compound & case & functional & remark & result \\
\hline
(100)-oriented Si slab with a 2×1 reconstruction and every dimer atom singly terminated by Cl & one impact of a neutral 50 eV Ar atom, incident at 30° from the normal, on a line that passes 1.19 Å from Cl 1.9 Å above the top and 1.03 Å from Si 1.2 Å below the top, slab at 0 K, depths below the host's highest atom, negative above it & r2SCAN molecular dynamics & one trajectory, not a mean & projectile depth d(t = 23.1 fs) -2.84 angstrom; projectile depth d(t = 28.3 fs) -2.50 angstrom; projectile depth d(t = 60.5 fs) -1.10 angstrom; projectile depth d(t = 132.5 fs) -1.48 angstrom; projectile depth d(t = 211.2 fs) -2.78 angstrom; projectile depth d(t = 298 fs) -4.86 angstrom \\
(2×1)-O phase on Mo(110), with half a monolayer of O in threefold hollow sites & one impact of a neutral 50 eV Ar atom, impact along the surface normal, aimed at 0.1 Å from the centre of the broadest gap between the top-lying atoms, b = 1.57 Å relative to Mo 0.1 Å below the top and b = 1.60 Å relative to Mo 0.1 Å below the top, slab at 0 K, depths from the host's highest atom, sign negative above it & r2SCAN molecular dynamics & one trajectory, not a mean & projectile depth d(t = 28.3 fs) 0.03 angstrom; projectile depth d(t = 34.9 fs) 0.65 angstrom; projectile depth d(t = 39.4 fs) 0.95 angstrom; projectile depth d(t = 51.9 fs) 0.62 angstrom; projectile depth d(t = 76.1 fs) -0.60 angstrom; projectile depth d(t = 110 fs) -2.52 angstrom \\